DFT results

Formula, Symmetry, Case, Functional, Work function [eV], experiment
Na₄IrO₄, I4/m, "(001) facet, 4.7 Å thick layer", DFT (PBE), 3.1, -
WGeSi, I4mm, "(110) surface, 9.3 Å film", DFT (PBE), 4.4, -
vanadium(III) chloride, R3̄, "2D form, 1-layer-thick film", DFT (LDA), 5.8, -
FeNiB2, -, "(010) film, about 9 Å thick (on the ordered crystal's own axes), with Mn for the outermost Fe", DFT (PBE), 5.0, -
LiIn, Pm-3m, "(110) surface, 18.9 Å film", DFT (r2SCAN), 3.6, -
HfZr₃, P6₃/mmc, "(0001) facet, 10.2 Å thick layer", DFT (PBEsol), 4.3, -
t-tellurium, -, "(101̄1) facet, 8.4 Å thick layer", revPBE+D3(BJ), 5.2, "Te (P3121): work function = 4.73 eV (approximate, photoelectric threshold)"
FeCrSi₂, P2₁, "(001) facet, 4.5 Å thick layer", DFT (PBEsol), 4.7, -
VCrAs₂, Pmc2₁, "(010) facet, 12.3 Å thick layer", DFT (r2SCAN), 3.4, -
NiAs-type nickel antimonide, -, "(101̄0) facet, 10.2 Å thick layer", DFT (PBEsol), 4.5, -
Ti₂IrCo₂Al, Amm2, "(010) facet, 7.5 Å thick layer", DFT (PBE), 4.0, -
CaPd₂As₂, -, "(100) surface slab, approximately 9 Å thick, indexed in the ordered unit cell, with Sb on the outermost As sites", DFT (r2SCAN), 4.3, -